First-principles data

r2SCAN run on Y6Ni2Cu (No. 71) finished: resistivity times mean free path along worst axis = 61.2 ×10⁻¹⁶ Ω m²
HSE06 run on ReTcS4 (No. 2) finished: theoretical least direct gap = 1.60 eV, theoretical band gap with spin-orbit coupling = 1.51 eV, theoretical least direct gap with spin-orbit coupling = 1.55 eV